DFT (r2SCAN) predicts that SrCuSi2O6 [I4/m] has an E_f of -2.7 eV per atom. DFT (PBE) gives Rb3Mg2F7 [I4/mmm] an E_f of -3.1 eV per atom. r²SCAN+rVV10 predicts that RaBaBr4 [I4_1/amd] has an E_f of -2.5 eV per atom. r²SCANh predicts that kesterite-type Cu2ZnSiTe4 has an E_f of -0.3 eV per atom.